Computed values

With HSE06 on r²SCAN geometries, we obtain for an In atom (bonded to 6 O; to 5 O without the defect; 3.25 Å from the defect) at interstitial H (charge -1; as a hydroxyl; nearest metals Ga at 2.6 Å, Ga at 2.7 Å, Zn at 2.8 Å, In at 2.9 Å and In at 3.0 Å) in amorphous InGaZnO4 of low density (5.53 g/cm³) (remark: such values missed their lab check, which had only other elements; a learned potential made the glass; metals trap two of the electrons, and in HSE06 such forms are almost never as stable as charge +1; includes a lasting rearrangement of the glass) a ¹¹⁵In nuclear quadrupole coupling constant (C_Q) of 181 MHz.